First-principles data

Calculations on a single Cu adatom at a close-packed step, with W in every second site of its edge, of Cu(100) with transition-state theory on r2SCAN+rVV10 with PBEsol's prefactor (remark: this method missed its lab check on barriers; the added element's arrangement is assumed) yield a rate per path of descending the step by a hop (25 °C) of 34 s⁻¹, a rate per path of descending the step by a hop (100 °C) of 5600 s⁻¹, a rate per path of descending the step by a hop (250 °C) of 1.9e+06 s⁻¹ and a rate per path of descending the step by a hop (400 °C) of 4.7e+07 s⁻¹.
With transition-state theory on PBEsol with r2SCAN+rVV10's prefactor, we obtain for an isolated Ir adatom at an Si-alloyed A-type step edge on Ir(111) (Si in alternate edge sites) (remark: the same calculation in r2SCAN+rVV10 missed its lab check on barriers; the added element's arrangement is assumed; the prefactor is assumed, and may be tenfold off) a rate per path of descending the step by a hop (25 °C) of 2.8e+09 s⁻¹, a rate per path of descending the step by a hop (100 °C) of 1.1e+10 s⁻¹, a rate per path of descending the step by a hop (250 °C) of 5.7e+10 s⁻¹ and a rate per path of descending the step by a hop (400 °C) of 1.4e+11 s⁻¹.
Calculations on a lone Rh adatom at a B-type step edge on the Rh(111) surface with transition-state theory on RPBE with PBEsol's prefactor (remark: the same calculation in r2SCAN+rVV10 missed its lab check on barriers) yield a rate per path of descending the step by a hop (25 °C) of 14000 s⁻¹, a rate per path of descending the step by a hop (100 °C) of 580000 s⁻¹, a rate per path of descending the step by a hop (250 °C) of 4.2e+07 s⁻¹ and a rate per path of descending the step by a hop (400 °C) of 4.5e+08 s⁻¹.
With transition-state theory on PBEsol with r2SCAN+rVV10's prefactor, we obtain for a lone Ag adatom at a B-type step edge on the Ag(111) surface (remark: the same calculation in r2SCAN+rVV10 missed its lab check on barriers) a rate per path of descending the step by a hop (25 °C) of 490000 s⁻¹, a rate per path of descending the step by a hop (100 °C) of 9.6e+06 s⁻¹, a rate per path of descending the step by a hop (250 °C) of 2.9e+08 s⁻¹ and a rate per path of descending the step by a hop (400 °C) of 1.9e+09 s⁻¹.
With transition-state theory on r2SCAN+rVV10, we obtain for a lone molybdenum adatom at a close-packed step on Mo(110) whose edge has magnesium in every second site (remark: this method missed its lab check on barriers; the adatom is metastable, as it's lower once it enters or rearranges the surface; the slab's magnetism may be an artefact; the added element's arrangement is assumed) a rate per path of descending the step by a hop (25 °C) of 6.2e-23 s⁻¹, a rate per path of descending the step by a hop (100 °C) of 7.6e-16 s⁻¹, a rate per path of descending the step by a hop (250 °C) of 9.2e-08 s⁻¹ and a rate per path of descending the step by a hop (400 °C) of 0.0028 s⁻¹.
With transition-state theory on RPBE, we obtain for a single Ag adatom at a B step (with a triangular microfacet) of Co(0001) (remark: the same calculation in r2SCAN+rVV10 missed its lab check on barriers) a rate per path of descending the step by a hop (25 °C) of 240000 s⁻¹, a rate per path of descending the step by a hop (100 °C) of 5.1e+06 s⁻¹, a rate per path of descending the step by a hop (250 °C) of 1.6e+08 s⁻¹ and a rate per path of descending the step by a hop (400 °C) of 1.1e+09 s⁻¹.
Calculations on an Re monomer at an A step, the kind with square microfacets, on Re(0001) with transition-state theory on r2SCAN+rVV10 (remark: this method missed its lab check on barriers) yield a rate per path of descending the step by a hop (25 °C) of 1.7e-12 s⁻¹, a rate per path of descending the step by a hop (100 °C) of 1.3e-07 s⁻¹, a rate per path of descending the step by a hop (250 °C) of 0.048 s⁻¹ and a rate per path of descending the step by a hop (400 °C) of 59 s⁻¹.
Calculations on a single ruthenium adatom at a B step with a triangular microfacet on Ru(0001), with Al in every third edge site with transition-state theory on PBEsol (remark: the same calculation in r2SCAN+rVV10 missed its lab check on barriers; functionals disagree on its spin; the added element's arrangement is assumed) yield a rate per path of descending the step by a hop (25 °C) of 0.040 s⁻¹, a rate per path of descending the step by a hop (100 °C) of 24 s⁻¹, a rate per path of descending the step by a hop (250 °C) of 35000 s⁻¹ and a rate per path of descending the step by a hop (400 °C) of 2e+06 s⁻¹.
With transition-state theory on RPBE, we obtain for a single Ni adatom at an A step (with a square microfacet) of Ni(111) (remark: the same calculation in r2SCAN+rVV10 missed its lab check on barriers) a rate per path of descending the step by a hop (25 °C) of 440 s⁻¹, a rate per path of descending the step by a hop (100 °C) of 41000 s⁻¹, a rate per path of descending the step by a hop (250 °C) of 7e+06 s⁻¹ and a rate per path of descending the step by a hop (400 °C) of 1.2e+08 s⁻¹.